First-principles data

dangling bond on an As atom bonded to three Ga, near the HfO2–GaAs(110) interface, 1.2 Å into the GaAs from interface 2, the lower (110) face of GaAs against HfO2, total charge +1, reaction: among the atoms of As-H + H on an anion, a step that breaks As-H and O-H and forms As-H and As-H | r²SCAN (remark: one path at one site in one model; a more direct path may be much lower; not checked against measurements) | E(TS) − E(neutral DB) − E(H2, gas) − E(hole at GaAs VBM): 1.12 eV